First-principles data

| crystal | symmetry | system | theory | result | experiment |
|---|---|---|---|---|---|
| GeH₃BCl₅NSi | P2₁/m, no. 11 | at a pressure of 2 GPa | HSE06+D3 | average volume per atom 18 Å^3/atom | - |
| Ca₂GeO₄ (calcium orthogermanate) | I4/mmm, no. 139 | at a pressure of 16 GPa | hybrid DFT (HSE06) | a 3.616 Å; c-axis lattice parameter 11.47 Å; density 4.802 g cm⁻³; mean NN distance 1.933 Å; ⟨d⟩ from the Ge site to its 6 NNs 1.828 Å | Ca2GeO4 (K2NiF4 type, I4/mmm) at ambient pressure: a = 3.7, c = 11.88 Å (298 K, X-ray powder diffraction), density = 4.42 g/cm³ (298 K, X-ray density, X-ray powder diffraction) |